Computed values

hybrid DFT (HSE06) run on diamond cubic Si, B-Fe pair (B_{Si}–Fe_{i}), charge 0, spin 3/2, about C3v symmetry, nucleus: Fe with 1 B at 2.26 Å and 9 Si at 2.40 to 2.81 Å, part of the defect and with the most spin (remark: transition-metal guests' couplings missed their lab check; the orbital term is left out, and may be large) finished: principal value of A(⁵⁷Fe) closest to zero = -9.65 MHz, ⁵⁷Fe hyperfine coupling constant A_2 (principal values A_1, A_2, A_3 in order of magnitude) = -17.6 MHz, largest-magnitude principal component of A(⁵⁷Fe) = -17.6 MHz, core-electron contribution to the iron-57 contact hyperfine constant = -29.4 MHz